DFT results

tetragonal GeO2, (001) facet, thickness t = 4.3 Å by HSE06@PBE => electron affinity 5.96 eV
AuInTe2 [P3m1] by DFT (LDA) (remark: doubtful) => mean Fermi velocity 3.154 10⁵ m/s
ZrCl3 [P6_3/mcm], vanadium at the Zr position, substituted fraction x = 1/6 by vdW-DF (remark: doubtful: it includes the strain energy of another functional's geometry) => substitution energy 1.02 eV
Cu2Al3 [R-3m], (10-11) surface, 4.9 Å film by DFT-r2SCAN => work function 4.28 eV
HfSSe [P2/m], 2D sheet, layer count 3 by r²SCAN+D3(BJ) => ionization potential 6.11 eV
ordered TiW0.5Mo0.5Se2Te1.5S0.5 [Pm] by DFT (LDA) => density of states within about 0.4 eV of the Fermi level 0.594 states/eV per atom
wurtzite CuCl [P6_3mc], (11-20) facet, thickness t = 7.7 Å by CHGNet 0.3.0 (machine-learned potential) => surface energy -0.05 J/m²
InGaAlSb3 [P3m1], (11-20) facet, thickness t = 4.4 Å by DFT-PBEsol => ionization potential 4.95 eV